Calculated properties

crystal; symmetry; system; functional; remark; density of states within about 0.4 eV of the Fermi level [states/eV per atom]
NbMo5; C2/m, monoclinic; hafnium dopant on a niobium site, 1/6 substitution; PBEsol; -; 0.590
ordered Ga1.5Al0.5NSb; P1, triclinic; neutral gallium vacancy (site 1 of 6), supercell of 32 atoms; r2SCAN; -; 0.183
Pt4AuSn; P2_1/m, monoclinic; silver dopant on a platinum site (next to 1 Au, 10 Pt and 1 Sn), 1/16 substitution; PBEsol; -; 0.510
Ag9In2Ga; P4/mmm; neutral He interstitial, 24-atom cell; PBEsol; -; 0.289
SrCa2Zn2; P4/mbm, tetragonal; cadmium dopant on a calcium site, Cd doping level: 25%; r2SCAN; -; 0.672
L12 TaRh3; Pm-3m, cubic; bismuth dopant on a tantalum site, 1/8 substitution; HSE06; -; 0.386
ScB2C; Pmma, orthorhombic; nitrogen dopant on a carbon site, 1/8 substitution; r2SCAN; -; 0.230
ordered Ta1.5Nb0.5VC3; P3m1, trigonal; neutral carbon vacancy (site 6 of 6), supercell of 48 atoms; r²SCAN+D3(BJ); -; 0.372
Ti4Ru3; R-3, rhombohedral; -; GAM; doubtful: the average over energy may be far from the value at the Fermi level itself, and can even change the other way; 0.699
SrIrO4; C2/c, monoclinic; -; EV93; -; 0.739
CaRu6P4; P-6m2, hexagonal; neutral ruthenium vacancy (4-fold site), supercell of 33 atoms; LDA; doubtful: the average over energy may be far from the value at the Fermi level itself, and can even change the other way; 0.590
RhPd2Cu5; I4/mmm, tetragonal; neutral rhodium-on-palladium antisite defect, supercell of 32 atoms; optB88-vdW; -; 0.902